DFT results

Task: estimate the r²SCAN+rVV10 result for the ligand transfer F* + HBr → Br* + HF, which hands Br to a top Al atom (originally bonded to 2 O and 2 F) on fluorinated α-Al2O3(0001), with 10.2 F per nm² (1.37 nm² cell) (remark: the starting site has a lower form).
Answer: r(Br–Al) for the newly formed bond, product 2.21 Å